DFT results

hybrid DFT (HSE06) gives a complex of Sr at the Hf position and W at the Hf position in monoclinic hafnium oxide (#14) (charge +1, spin 1/2, about C1 symmetry, nucleus: Hf with 7 O at 2.02 to 2.24 Å, 3.08 Å from the atom with the most spin) (remark: this charge is never the stable one; the isotropic part lacks core polarization) a ¹⁷⁷Hf HFC principal value Aii (lowest in magnitude) of -7.12 MHz, a principal component of A(¹⁷⁷Hf) with the second-largest magnitude of -7.25 MHz and a largest-magnitude principal value of the ¹⁷⁷Hf hyperfine tensor of -8.30 MHz.